DFT results

the Σ3 (77-8)/(-1-14)[1-10] asymmetric tilt grain boundary in bcc Mo by RPBE (remark: the same calculation in r2SCAN missed its lab check) => grain boundary energy 0.875 J/m²
Σ43 (761)[-111] symmetric tilt grain boundary in fcc Rh by RPBE (remark: the same calculation in r2SCAN missed its lab check; a lower structure may exist; may depend on the cell's size) => grain boundary energy 1.200 J/m²
Σ77 (645)[11-2] symmetric tilt grain boundary in fcc Cu by RPBE (remark: the same calculation in r2SCAN missed its lab check) => grain boundary energy 0.652 J/m²
Σ27 (115)[1-10] symmetric tilt grain boundary in fcc Ir by RPBE (remark: the same calculation in r2SCAN missed its lab check) => grain boundary energy 1.510 J/m²
θ-CuAl2 grain boundary (asymmetric, 28°, planes (-5 5 -6)/(-1 1 -4)) by GGA-PBEsol (remark: not checked against measurements; sensitive to the k-points) => grain boundary energy 0.36 J/m²
the (114)[1-10] symmetric tilt grain boundary in C11b WSi2 by RPBE (remark: not checked against measurements) => grain boundary energy 1.825 J/m²
(110) twinning interface in monoclinic ZrO2 by HSE (remark: not checked against measurements; a lower structure may exist) => grain boundary energy 0.452 J/m²
Σ33 (118)[1-10] symmetric tilt grain boundary in bcc Ta by r²SCAN (remark: this method missed its lab check) => grain boundary energy 1.241 J/m², excess volume per area 0.07 Å